Simulation summary

A Cl atom (bonded to Al, and to Al of the surface) of intact adsorbed AlMe2Cl on bare alpha-Al2O3 (0001) (coverage 0.73 × 10¹⁴ cm⁻²) was studied in r2SCAN+rVV10, where its r(Cl-Al) equals 2.46 Å, its length of the Cl-Al bond to the substrate equals 2.26 Å and its vertical position with respect to the top non-H surface atom prior to adsorption equals 2.5 Å.

Within r2SCAN+rVV10, a Cl atom (in AlCl2; bonded to Al) of reacted AlCl3 (split into AlCl2 (on Ru) and Cl (on Al and Ru)) on bare RuAl(110) (coverage 1.00 per nm²) (remark: other products may be lower) is found to have a r(Cl-Al) of 2.10 Å and a vertical position with respect to the top non-H surface atom prior to adsorption of 3.9 Å.

A Cl atom (in AlCl2; bonded to Al; accepting an H bond from O; one of 2 alike) of the adsorbed product of the step O-H* + AlCl3 → O-AlCl2* + HCl on SiO2(101) (α-cristobalite, single SiOH: 4.9 nm⁻²) (coverage 0.61 × 10¹⁴ cm⁻²) was studied in r2SCAN+rVV10 (remark: the product may have lower forms), where its r(Cl-Al) equals 2.12 Å, its H···acceptor distance of the hydrogen bond accepted from O equals 2.51 Å and its vertical position with respect to the top non-H surface atom prior to adsorption equals 2.0 Å.